Computed values

compound; space group; system; theory; remark; result
short-circuited Fe(001)/KNbO3(001)/Fe(001) capacitor with a tetragonal P4mm film; -; 17 cation planes with NbO2 terminal layers, bcc Fe electrodes taking the film's in-plane lattice constant, abrupt single-domain, planes numbered in the polarization direction; r2SCAN+rVV10; not checked against measurements; "N(E_F) in cation plane 7 0.00075 per eV per cation; N(E_F) in cation plane 8 2.9e-05 per eV per cation; N(E_F) in cation plane 9 0.0030 per eV per cation; N(E_F) in cation plane 10 0.00014 per eV per cation; N(E_F) in cation plane 11 0.014 per eV per cation; N(E_F) in cation plane 12 0.00067 per eV per cation"
interstitial La in amorphous WSi2; -; initially placed in the largest voids and relaxed, averaged over sites; r²SCAN; "this method missed its lab check; a learned potential made the glass; other atoms move most in some hops; single hops understate the barrier to diffusion"; "min E_m (single hop) 1.88 eV; saddle-point energy of the lowest-barrier hop relative to bulk La 1.45 eV"
bare Si0.5Ge0.5(100), with buckled dimers (p(2×2)); -; recoil ejection of Ge from the surface, kick along the outward normal to the Ge atom, which has 3 Ge-Ge and 1 Ge-Si bonds to the surface and lies 1.50 Å below the highest atom, 1.22 nm² cell at 0 K, one trajectory after a recoil of 9.73 eV; r2SCAN molecular dynamics; -; "rise in potential energy 92.29 fs into the simulation 5.52 eV; rise in potential energy 112.6 fs into the simulation 6.43 eV; rise in potential energy 136.05 fs into the simulation 7.36 eV; rise in potential energy 167.85 fs into the simulation 7.87 eV; rise in potential energy 199.64 fs into the simulation 7.62 eV"
As DB with three Ga back bonds near the HfO2/(110) GaAs interface; -; 1.2 Å into the GaAs from interface 2, the lower (110) face of GaAs against HfO2, total charge 0, reaction: As• + HF → As-F + H; RPBE; "one path at one site in one model; the dangling bond's spin starts on another atom; the released atom ends up bonded, not free; an end point may not be fully relaxed; the path dips below its start; the reactants have a lower arrangement; not checked against measurements"; relative energy of the initial state (zero: separated neutral dangling bond and HF gas molecule) 0.93 eV
amorphous Ga2O3; -; "O atom (bonded to 3 Ga; 3.34 Å from the defect) at interstitial H (charge -1; as a hydroxyl; nearest metals Ga at 2.5 Å, Ga at 2.5 Å, Ga at 2.8 Å, Ga at 2.9 Å and Ga at 3.1 Å)"; LAK on r2SCAN geometries; "such values missed their lab check; a learned potential made the glass; metals trap two of the electrons"; ¹⁷O NMR quadrupolar coupling parameter C_Q 5.16 MHz
amorphous oxide of In and Zn in the atomic ratio 1:2; -; "O atom (bonded to 2 In and 2 Zn; 3.30 Å from the defect) at an O vacancy (charge 0; the missing O was bonded to 2 In and 2 Zn; nearest metals In at 1.5 Å, Zn at 1.9 Å, Zn at 2.4 Å, In at 2.5 Å and Zn at 2.9 Å)"; LAK on r2SCAN geometries; "such values missed their lab check; a learned potential made the glass; includes a lasting rearrangement of the glass"; ¹⁷O NMR quadrupolar coupling parameter C_Q 1.81 MHz
N-site Ag substitutional in a freestanding hexagonal BN sheet; -; -; rev-vdW-DF2; "the conduction band edge is a weakly bound state; such values missed their lab check"; "charge-state transition level (+/2+) under the CBM 5.70 eV; charge-state transition level (0/+) under the CBM 3.72 eV"
the reaction SiCl4* → SiCl3* + Cl* on Si-terminated tetragonal WSi2(112) precovered with 2.4 O per nm²; -; 1.24 nm² cell; rev-vdW-DF2; "this method missed its lab check on clean surfaces' barriers; the layer rearranges into a lower form than its reference; the layer has a lower arrangement that the search missed; counts from the reactant's rearranged layer; the top may be too high, as its layer is in a higher form than the reactant's"; barrier height from the adsorbed reactant to the transition state 0.87 eV
amorphous SiO2 with 4.1 OH per nm²; -; "band of the N-C stretch of CH2 bonded to C and N (mixed with the C-C stretch of CH3 bonded to C; 2 modes per cell) at the reacting site after the step O-H* + Hf(NEtMe)4 → O-Hf(NEtMe)3* + HNEtMe, 1.5 nm² cell"; r2SCAN+rVV10; "not checked against measurements; one small patch, and a learned potential made the glass; the product may have lower forms"; integrated IR absorption intensity per cell, polarised along the surface normal 11 km/mol
amorphous InGaZnO4 with 6.9 OH per nm²; -; "band of the Si-Cl stretch of Cl bonded to Si (mixed with the Si-Si stretch of Si bonded to three Cl and Si; the higher in wavenumber of 2 such; one mode per cell) at the reacting site after the step O-H* + O-Si(SiCl3)Cl2* → (O)2Si(SiCl3)Cl* + HCl (earlier: Si2Cl6 binds at O-H and loses Cl as HCl; SiCl3 = trichlorosilyl), 1.2 nm² cell"; rev-vdW-DF2; "such values missed their lab check in r2SCAN+rVV10; one small patch, and a learned potential made the glass; the product may have lower forms"; harmonic frequency ω 581 cm-1
4H-carborundum; -; chlorine–vacancy complex (ClC–VSi), C_h–Si_k site pair, total magnetization 1 μ_B (q = 0) and 0 μ_B (q = -1); HISS; such values missed their lab check; "Franck–Condon energy E_FC in final charge state 0, from the ground-state geometry of initial charge state -1 0.46 eV; Huang–Rhys factor on the q = 0 potential energy surface, starting from the q = -1 structure 6.3; effective phonon frequency ħΩ for charge state 0 in the 0/-1 configuration coordinate diagram 66 meV; Franck–Condon energy E_FC in final charge state -1, from the ground-state geometry of initial charge state 0 0.47 eV; Huang–Rhys factor on the q = -1 potential energy surface, starting from the q = 0 structure 6.3; effective phonon frequency ħΩ for charge state -1 in the 0/-1 configuration coordinate diagram 69 meV"
HfSiO4; I41/amd; Ti on Hf's site next to interstitial H, in its lowest form at each charge; DD-r2SCAN; "the pair may not be bound; the supercell may bias an open shell's anisotropy; not checked against measurements"; "dE_f/dε_∥ ((001) biaxial strain, tension positive, charge state -2, E_F = E_VBM) 43 meV/%; strain derivative of the defect formation energy for uniaxial stress along [100] (tensile strain positive), charge state -2, E_F at the VBM, minimum over defect orientations -6 meV/%; maximum strain derivative of the defect formation energy over orientations, uniaxial tension along [100], charge state -2, Fermi level at the VBM 47 meV/%"
non-crystalline In–Ga–Zn oxide with [In]:[Ga]:[Zn] = 3:1:2; -; "O atom (bonded to 1 In and 3 Zn; 3.10 Å from the defect) at an O vacancy holding two H (charge 0; as two H on metals; the missing O was bonded to 1 In and 2 Zn; nearest metals Zn at 2.0 Å, In at 2.0 Å, Zn at 2.3 Å, In at 3.2 Å and Ga at 3.5 Å)"; r²SCAN; "such values missed their lab check; a learned potential made the glass"; "¹⁷O NMR quadrupolar coupling parameter C_Q 2.37 MHz; electric field gradient asymmetry parameter 0.79"
amorphous Ga-Zn oxide (Ga:Zn = 2:1); -; "O atom (neighbours Zn at 1.86 Å (which has 3 O), Ga at 1.90 Å (4 O), Ga at 1.90 Å (4 O); 3.92 Å from the defect) at an O vacancy (charge +2; the missing O was bonded to 2 Ga and 1 Zn; nearest metals Ga at 2.0 Å, Ga at 2.3 Å, Zn at 2.5 Å, Ga at 3.1 Å and Ga at 3.4 Å)"; r2SCAN with half a core hole; "such values missed their lab check; a learned potential made the glass; includes a lasting rearrangement of the glass"; "ΔE_onset (O K-edge XAS, relative to the same atom without the defect) 0.04 eV; defect-induced shift of the same atom's O K-edge absorption centroid -0.30 eV"
SiBr3N(CH3)2* → N(CH3)2* + SiBr3* on HfSi(210) (Si-term., b < c < a); -; -; RPBE//rev-vdW-DF2; "the path may rise further; a lower path, on which other bonds change too, may exist; only an estimate, as no saddle converged"; E_a,app (from the gas-phase reactant) 0.98 eV
otherwise H-covered Si(001)-2×1; -; "band of the antisymmetric Si-C stretch of C bonded to four Si (mixed with the rock of SiH3 bonded to C; the lower in wavenumber of 2 such; 2 modes per cell) at the reacting site after the step Si2H6(g) → SiH3* + SiH3* (at the two atoms of one dimer (bare Si and bare C)), 2.4 nm² cell"; rev-vdW-DF2; "not checked against measurements; the product may have lower forms; less sure, as it couples to atoms that were held"; integrated IR absorption intensity per cell, polarised along the surface normal 0.8 km/mol
IrO2; P42/mnm; Pt migration by the interstitial mechanism; RPBE on r2SCAN geometries; "not checked against measurements; a structure wasn't relaxed in its final electronic state"; "energy barrier for migration parallel to [001] 0.35 eV; E_m (3D) 1.82 eV; transition-state solution energy of Pt, highest saddle, vs. elemental bulk Pt 6.57 eV"
a free-standing (100) film of 8 cation layers cut from rock salt (Fm-3m) GaN; -; 2×2 cell, with 2 HF taken up on each face per 36 Å² cell; one-shot HSE06 on r2SCAN+rVV10 orbitals and geometries; "not checked against measurements; the film left that phase as it relaxed, and what it became depends on the search"; "surface excess energy per unit area relative to the parent crystal and gaseous HF at 0 K, averaged over both sides -5.644 J/m²; 0 K formation energy E_form relative to wurtzite bulk (P63mc) and HF(g) 188.4 meV per cation; [E(slab + n HF) − E(bare slab) − n E(HF)]/n -7.404 eV"
wurtzite ZnO with 8.33% Cd on the cation sublattice; -; (0001) film, 0% epitaxial strain, one Zn44Cd4O48 SQS supercell; r2SCAN+rVV10; -; "density 5.894 g/cm3; effective frequency of polar phonons polarized perpendicular to c 398 cm-1; effective polar phonon frequency along the c axis 375 cm-1"
RuO4 adsorbed on bare TiN(111), ending in Ti; -; coverage 1.08 per nm², intact; r2SCAN+rVV10; "partly dissociated, with a bond stretched by over 18%; may include a change of the slab's magnetic state; the slab's magnetism is unchecked; the slab's magnetism is probably much exaggerated; at best metastable, as a reacted form is lower in r2SCAN+rVV10"; "Bader charge on the adsorbate (net, positive for electron loss) -3.33 e; ΔΦ 0.35 eV; absolute net spin population of the adsorbate from Hirshfeld analysis 0.03 Bohr magnetons"
AlN(10-10) fully covered with Al–NH2 and N–H groups (one adsorbate per top-layer Al or N); -; band of the antisymmetric N-H stretch of NH2 bonded to Hf (2 modes per cell) at the reacting site after the step N-H* + N-Hf(NH2)3* → (N)2Hf(NH2)2* + NH3 (earlier: HfCl4 binds at N-H and loses Cl as HCl, then NH3 replaces the grafted group's Cl with NH2, releasing HCl (three times)), in-plane cell area of 0.9 nm²; r2SCAN+rVV10; the product may have lower forms; "harmonic vibrational frequency (intensity-weighted average) 3562 cm-1; Morse-estimated fundamental ν_01 3403 cm-1; harmonic wavenumber with deuterium substituted for hydrogen 2623 cm-1"
additional He atom in a-MoN; -; mean over cells, most stable site half filled in equilibrium with ideal He gas; PBEsol on rescaled r2SCAN geometries; "not checked against measurements; a learned potential made the glass"; "lg(p_gas/bar) at 25 °C 22.1; lg(p_gas/bar) at 100 °C 18.9; lg(p_gas/bar) at 400 °C 13.2"
one C atom on free-standing graphene with a six-atom hole (one ring) whose 6 rim atoms each carry one H; -; -; RPBE-D3(0) on r2SCAN+rVV10 geometries; "r2SCAN+rVV10 missed the one such barrier measured; a lower site may be missing; only between two bound sites, not for getting free; leaving the opening costs more; changing places with one of the sheet's atoms may be far easier; partly strain, at r2SCAN+rVV10's lattice constant"; ΔE‡ for passage through the sheet (from the landing site) 1.86 eV
bare NiAl(110); -; ordered monolayer of the phosphonic acid C12H27O3P (R-PO(OH)2 → RPO3H* + ½ H2, R = dodecyl), 3.46 molecules per nm², 2 per cell; rev-vdW-DF2; -; "number of gauche torsions along the tails, N_g 0 per cell; avg. no. of bonds to substrate 2 per molecule; average distance from the adsorbate's O to the surface Al atoms it is bonded to 1.90 angstrom"